| Compound | Space group | System | measured | Method | Result |
|---|---|---|---|---|---|
| NiO | #166 | -1% uniaxial strain along [11-20] | unstrained NiO (NaCl type, rhombohedrally distorted, R-3m): ordered moment 1.8 μB (for Ni) | DFT-PBEsol | highest spin moment of any atom 1.261 μB; E(ε) − E(0) 0.488 meV/atom; σ$_{uniaxial}$ (tensile > 0) -1.745 GPa |
| SnVS$_{4}$ | #156 | -1.5% biaxial strain in the (0001) plane | - | PBE+D3(BJ) | magnetization M 0.17 μB per atom |
| ordered W$_{0.5}$Mo$_{0.5}$S$_{2}$ | #160 | +3% uniaxial strain along [1-100], other dimensions held | - | PBE+D3(BJ) | electron band mass 0.64 mₑ |
| PdCoPt | #107 | - | - | DFT-PBE | magnetization M 0.87 μB per atom |